DFT results

We ran r²SCAN+D3(BJ)-ATM on the (100) surface of AlB₂N₂P (I4̄m2) (film thickness 4.5 Å) and found that its work function is 4.86 eV. When PtCo₂Fe₆ (Immm) is calculated with DFT-HSE06 (remark: doubtful: it includes the strain energy of another functional's geometry), the excess enthalpy over a mechanical mixture of I4/mmm Co₈Pt and I4/mmm Fe₈Pt is -157.3 meV atom⁻¹.